Computed values

[DFT (PBEsol)] La2Y3Ta2O12 in C2/m: transverse elastic wave velocity in the polycrystal = 3.082 km s⁻¹, Debye temperature from elastic constants = 426.4 K
[PET-OMAD-S (machine-learned potential)] Zr3Pd2PtZn3In3 in Imm2: transverse elastic wave velocity in the polycrystal = 1.718 km s⁻¹, Debye temperature from elastic constants = 223.0 K
[PET-OMat-S+D3(BJ) (machine-learned potential)] MgZnCdSSe2 in Cc: transverse elastic wave velocity in the polycrystal = 2.039 km s⁻¹, Debye temperature from elastic constants = 235.4 K
[PET-OMAD-S (machine-learned potential)] aluminum nitride (AlN) in P4_2/mnm: transverse elastic wave velocity in the polycrystal = 5.429 km s⁻¹, Debye temperature from elastic constants = 812.7 K; vs measured: AlN (P63mc): transverse speed of sound 6.27 km/s (ceramic, density 3.23 g/cm3); AlN (wurtzite, P63mc): Debye temperature 1150 K
[HISS] CdZn3S2Se2 in Pm: transverse elastic wave velocity in the polycrystal = 2.422 km s⁻¹, Debye temperature from elastic constants = 286.2 K
[DFT (PBEsol)] Na3SbS2Se2 in Fmm2: transverse elastic wave velocity in the polycrystal = 1.663 km s⁻¹, Debye temperature from elastic constants = 191.2 K
[DFT (PBEsol)] Ca2MgCdO4 in Cmmm: transverse elastic wave velocity in the polycrystal = 4.065 km s⁻¹, Debye temperature from elastic constants = 581.0 K
[PET-OMat-S (machine-learned potential)] Ga2SeTeS in Cc: transverse elastic wave velocity in the polycrystal = 2.025 km s⁻¹, Debye temperature from elastic constants = 221.0 K
[HSE06 hybrid DFT] TiZr2N in Immm: transverse elastic wave velocity in the polycrystal = 3.887 km s⁻¹, Debye temperature from elastic constants = 503.0 K
[DFT (PBEsol)] Y2NiGe in Amm2: transverse elastic wave velocity in the polycrystal = 2.548 km s⁻¹, Debye temperature from elastic constants = 307.2 K
[MACE-MPA-0 (machine-learned potential)] BaSrMgAs2 in Cm: transverse elastic wave velocity in the polycrystal = 2.198 km s⁻¹, Debye temperature from elastic constants = 231.3 K
[PET-OMat-S (machine-learned potential)] LaGaTeSe in Pmc2_1: transverse elastic wave velocity in the polycrystal = 2.230 km s⁻¹, Debye temperature from elastic constants = 244.7 K
[DFT (PBEsol)] Sr2Ca2Zn2Bi3As in Cm: transverse elastic wave velocity in the polycrystal = 2.002 km s⁻¹, Debye temperature from elastic constants = 215.8 K
[MACE-MPA-0 (machine-learned potential)] Sc4Fe3Ru in Im-3m: transverse elastic wave velocity in the polycrystal = 2.722 km s⁻¹, Debye temperature from elastic constants = 361.4 K
[HSE06 hybrid DFT] KNa2AuS2 in Pnnm: transverse elastic wave velocity in the polycrystal = 1.462 km s⁻¹, Debye temperature from elastic constants = 159.3 K
[Stillinger-Weber (force field)] Cd5ZnSe2S2Te2 in Cm: transverse elastic wave velocity in the polycrystal = 2.324 km s⁻¹, Debye temperature from elastic constants = 254.4 K
[DFT (PBEsol)] Mn4Co3Ni in P4/mmm: transverse elastic wave velocity in the polycrystal = 3.521 km s⁻¹, Debye temperature from elastic constants = 520.8 K
[PET-OMat-S (machine-learned potential)] HfTa3Nb2Au2 in I4mm: transverse elastic wave velocity in the polycrystal = 1.766 km s⁻¹, Debye temperature from elastic constants = 224.1 K
[PET-OMAD-S (machine-learned potential)] Pd4Te3Se5 in P3m1: transverse elastic wave velocity in the polycrystal = 1.664 km s⁻¹, Debye temperature from elastic constants = 202.6 K
[PET-OMAD-S (machine-learned potential)] NbW2Mo9 in Immm: transverse elastic wave velocity in the polycrystal = 2.821 km s⁻¹, Debye temperature from elastic constants = 377.6 K
[DFT (PBEsol)] Cd3Hg3Se2Te3S in Cm: transverse elastic wave velocity in the polycrystal = 1.418 km s⁻¹, Debye temperature from elastic constants = 151.9 K
[r2SCAN meta-GGA] YGa3O6 in R3: transverse elastic wave velocity in the polycrystal = 3.560 km s⁻¹, Debye temperature from elastic constants = 538.9 K
[HISS] MnFe2Co3 in P4/mmm: transverse elastic wave velocity in the polycrystal = 3.985 km s⁻¹, Debye temperature from elastic constants = 567.1 K
[DFT (PBEsol)] FeCo4Ni in P3m1: transverse elastic wave velocity in the polycrystal = 3.083 km s⁻¹, Debye temperature from elastic constants = 469.9 K